{"formula": "NiCO5", "sg": "P1", "case": "sheet, 1 layer", "xc": "hybrid DFT (HSE06)", "remark": "doubtful: the run may have ended in a false, metastable or unconverged electronic or spin state", "magnetic moment [μ_B/atom]": 0.29}
{"formula": "nickel(II) tungstate (NiWO4)", "sg": "P2/c", "xc": "hybrid DFT (HSE06)", "remark": "not the ground state", "magnetic moment [μ_B/atom]": 0.33}
{"formula": "Ti3VTe8", "sg": "R-3m", "xc": "rVV10", "magnetic moment [μ_B/atom]": 0.11}
{"formula": "Fe11Si", "sg": "Cmmm", "xc": "DFT (PBEsol)", "magnetic moment [μ_B/atom]": 1.84}
{"formula": "full-Heusler MnCu2In", "case": "(110) surface plane, film thickness 4.3 Å", "xc": "r2SCAN+rVV10", "magnetic moment [μ_B/atom]": 1.12}
{"formula": "Co3Al4", "sg": "R3m", "xc": "DFT (r2SCAN)", "magnetic moment [μ_B/atom]": 0.61}
{"formula": "Fe4CoIr7", "sg": "Cmmm", "xc": "DFT (PBEsol)", "remark": "not the ground state", "magnetic moment [μ_B/atom]": 0.63}
{"formula": "MgCe", "sg": "Pm-3m", "xc": "DFT (LDA)", "remark": "doubtful", "magnetic moment [μ_B/atom]": 0.22}
{"formula": "Hf2WTiO8", "sg": "Imm2", "xc": "DFT (PBEsol)", "magnetic moment [μ_B/atom]": 0.17}
{"formula": "Fe5O8", "case": "(110)-oriented film, ca. 10 Å thick", "xc": "hybrid DFT (HSE06)", "magnetic moment [μ_B/atom]": 1.23}
{"formula": "Ni3Pd3AgBi", "sg": "Amm2", "xc": "r2SCAN+rVV10", "magnetic moment [μ_B/atom]": 0.18}
{"formula": "Ba2CaRuO6", "sg": "Fm-3m", "case": "(110) surface plane, film thickness 5.9 Å", "xc": "HISS", "remark": "not the ground state", "magnetic moment [μ_B/atom]": 0.20}
{"formula": "UHg2", "sg": "P6/mmm", "case": "(10-10) surface plane, film thickness 17.6 Å", "xc": "DFT (LDA)", "magnetic moment [μ_B/atom]": 1.03}
{"formula": "BaCo2F6", "sg": "P-31m", "xc": "DFT (r2SCAN)", "magnetic moment [μ_B/atom]": 0.67}
{"formula": "Mg5MnPt6", "sg": "Immm", "case": "(001) surface, 18.7 Å film", "xc": "DFT (r2SCAN)", "magnetic moment [μ_B/atom]": 0.40}
{"formula": "UCoP2", "sg": "P4/nmm", "case": "(100) surface plane, film thickness 5.5 Å", "xc": "DFT (r2SCAN)", "remark": "doubtful: the cell isn't fully relaxed", "magnetic moment [μ_B/atom]": 0.90}
{"formula": "FeCo6Pd", "sg": "P3m1", "xc": "DFT (PBEsol)", "magnetic moment [μ_B/atom]": 1.55}
{"formula": "Mn2AuC", "sg": "R-3m", "case": "(11-20) surface plane, film thickness 7.2 Å", "xc": "DFT (PBEsol)", "magnetic moment [μ_B/atom]": 1.27}
{"formula": "HfFeGe", "sg": "I4/mmm", "xc": "BEEF-vdW", "magnetic moment [μ_B/atom]": 0.70}
{"formula": "BaSr2FeO5", "sg": "Immm", "case": "(010) surface plane, film thickness 11.7 Å", "xc": "DFT (LDA)", "magnetic moment [μ_B/atom]": 0.44}
{"formula": "Fe4ZnGa", "sg": "C2/m", "case": "(100) surface plane, film thickness 14.0 Å", "xc": "WC", "magnetic moment [μ_B/atom]": 1.57}
{"formula": "MgFe4Sn6", "sg": "I-42m", "case": "(100) surface, 9.8 Å film", "xc": "r2SCAN+rVV10", "magnetic moment [μ_B/atom]": 0.90}
{"formula": "Fe7Co2", "sg": "P-3m1", "case": "(10-10) surface plane, film thickness 3.4 Å", "xc": "hybrid DFT (HSE06)", "magnetic moment [μ_B/atom]": 2.81}
{"formula": "La2FeGaC", "sg": "P4/mmm", "xc": "DFT (r2SCAN)", "magnetic moment [μ_B/atom]": 0.28}